Simulation summary

LaPd₂SbAs [P4/nmm, #129] by r2SCAN → lattice constant a 4.601 Å, lattice constant c 10.09 Å, density 8.531 g/cm³, mean distance to the nearest neighbour 2.735 Å
Cd₅ZnS₄TeSe [Pm, #6] by r2SCAN → lattice constant a 5.951 Å, lattice constant b 4.194 Å, lattice constant c 12.69 Å, density 5.045 g/cm³, mean distance to the nearest neighbour 2.525 Å, β of the conventional cell 90.17 °
Ga₅N₄P [I4̄m2, #119] by r2SCAN → lattice constant a 3.335 Å, lattice constant c 23.25 Å, density 5.597 g/cm³, mean distance to the nearest neighbour 2.010 Å, shortest distance from P to its first shell of neighbours 2.252 Å, longest distance from P to its first shell of neighbours 2.252 Å
V₅Al₄ [I4/mmm, #139], (110) in-plane biaxial strain of +0.5% by r2SCAN → lattice constant a 8.676 Å, lattice constant c 3.393 Å, density 4.716 g/cm³, mean distance to the nearest neighbour 2.597 Å, shortest distance from V to its first shell of neighbours 2.567 Å, longest distance from V to its first shell of neighbours 2.974 Å
D019 Ti₃In, uniaxial strain ∥ [11̄00]: -0.5% by r2SCAN → lattice constant a 5.884 Å, lattice constant c 4.778 Å, density 5.969 g/cm³, mean distance to the nearest neighbour 2.924 Å, shortest distance from In to its first shell of neighbours 2.938 Å, longest distance from In to its first shell of neighbours 2.958 Å [experiment: unstrained Ti3In (D0_19 (Ni3Sn type), P63/mmc): a = 5.92 Å (298 K, X-ray diffraction)]
Fe₅Zn [P4/mmm, #123] by PBEsol → lattice constant a 2.834 Å
HfWTi₃C₅ [R3m, #160] by r2SCAN → lattice constant a 3.110 Å, lattice constant c 38.14 Å, density 8.824 g/cm³, mean distance to the nearest neighbour 2.187 Å, shortest distance from Hf to its first shell of neighbours 2.257 Å, longest distance from Hf to its first shell of neighbours 2.269 Å
Fe₂PtAl₃ [P4/mmm, #123] by r2SCAN → lattice constant a 2.912 Å, lattice constant c 8.726 Å, density 8.698 g/cm³, mean distance to the nearest neighbour 2.476 Å, shortest distance from Al to its first shell of neighbours 2.428 Å, longest distance from Al to its first shell of neighbours 2.912 Å
CAl₄Cl₆O [R3m, #160], external pressure of 0.5 GPa by HSE06+D3 → lattice constant a 12.44 Å, lattice constant c 7.011 Å, density 1.849 g/cm³, mean distance to the nearest neighbour 1.944 Å, shortest distance from O to its first shell of neighbours 1.132 Å, longest distance from O to its first shell of neighbours 1.132 Å
Zr₆CuTe₂ [P6̄2m, #189] by r2SCAN → lattice constant a 7.657 Å, lattice constant c 3.815 Å, density 7.424 g/cm³, mean distance to the nearest neighbour 2.839 Å
Cu₂HgGeS₄ [Ama2, #40] by r2SCAN → lattice constant a 7.908 Å, lattice constant b 7.614 Å, lattice constant c 10.79 Å, density 5.404 g/cm³, mean distance to the nearest neighbour 2.300 Å [experiment: Cu2HgGeS4 (low-temperature tetragonal, I-42m): density = 5.5339 g/cm³ (calculated from X-ray cell)]
carbon dioxide-I by HSE06+D3 → lattice constant a 5.681 Å, density 1.594 g/cm³, mean distance to the nearest neighbour 1.162 Å, shortest distance from O to its first shell of neighbours 1.162 Å, longest distance from O to its first shell of neighbours 1.162 Å [experiment: a = 5.63 Å (C2 type), density = 1.54 g/cm³ (solid, 194.7 K, initial density of shock-experiment sample)]
Ti₂Cu₃ [Cmcm, #63] by r2SCAN → lattice constant a 13.76 Å, lattice constant b 4.549 Å, lattice constant c 4.350 Å, density 6.986 g/cm³, mean distance to the nearest neighbour 2.577 Å, shortest distance from Cu to its first shell of neighbours 2.557 Å
In₂AlP₂As [I4/mmm, #139] by PBEsol → lattice constant a 3.805 Å, lattice constant c 16.25 Å, density 5.553 g/cm³, mean distance to the nearest neighbour 2.628 Å
CaRuCuSi₂ [F222, #22], I4̄m2-type ordering by r2SCAN → lattice constant a 5.676 Å, lattice constant b 5.677 Å, lattice constant c 10.12 Å, density 5.313 g/cm³, mean distance to the nearest neighbour 2.525 Å
InAlS₂Se [Cmc2₁, #36], (010) in-plane biaxial strain of -1.5% by HSE06+D3 → lattice constant a 3.781 Å, lattice constant b 20.14 Å, lattice constant c 6.091 Å, density 4.079 g/cm³, mean distance to the nearest neighbour 2.319 Å, shortest distance from Al to its first shell of neighbours 2.202 Å